Q: What does r2SCAN ΔSCF on r2SCAN+rVV10 geometries give for a surface Ir atom (bonded to 9 Ir, and to P of the adsorbate; 1.0 Å below the adsorbate-free surface's top heavy atom) beside intact adsorbed PCl3 on Ir(111)-(2×2) with 0.25 ML of O in fcc sites (surface concentration Γ = 0.98 nm⁻²) (remark: its lab check passed, but had no case like this; at best metastable, as a reacted form is lower)?
A: The Ir 4f7/2 binding energy (referenced to the Fermi level, calibrated to one measured line) is 60.68 eV, the Ir 4f7/2 binding energy shift relative to the substrate peak is -0.13 eV, the Ir 4f7/2 CLS in the initial-state approximation, relative to the substrate peak is -0.43 eV and the final-state relaxation term in BE(Ir 4f7/2) − BE(substrate Ir 4f7/2) is 0.30 eV.